{"formula": "Al2 Be1 N4 Si1", "sg": "I4̄2m", "xc": "DFT-r2SCAN", "volume [Å³ per atom]": 9.4}
{"formula": "Au1 Sc1 Te3", "sg": "P2₁/m", "xc": "r²SCAN+rVV10", "density [g/cm³]": 7.10, "energy above competing phases [meV/atom]": 43, "cohesive energy [eV/atom]": 3.82, "states at Fermi level [per eV per atom]": 0.22}
{"formula": "Ag2 Ba2 Bi2 Pb1 Te4", "sg": "P3̄m1", "xc": "r²SCANh", "magnetic moment [μB per atom]": 0.00}
{"formula": "Be1 Cd2 O3", "sg": "Pca2₁", "xc": "DFT-r2SCAN", "volume [Å³ per atom]": 11.1}
{"formula": "In1 Li5 O4(010) surface", "sg": "Pmmn", "xc": "DFT-r2SCAN", "surface energy [J/m²]": 0.77}
{"formula": "ordered Ge₀.₅Si₀.₅Se₂", "sg": "I4̄c2", "xc": "r²SCAN+rVV10", "volume [Å³ per atom]": 27.0}
{"formula": "Ir1 O6 Y1 Zr1", "sg": "Pc", "xc": "DFT-r2SCAN", "largest atomic moment [μB]": 0.68, "magnetisation [T]": 0.00, "lead of parallel spins over the best other order [meV per magnetic atom]": -18}
{"formula": "SrGeIrO6", "sg": "P312", "xc": "DFT-r2SCAN", "remark": "the magnetic order is undecided", "largest atomic moment [μB]": 1.08, "magnetisation [T]": 0.00}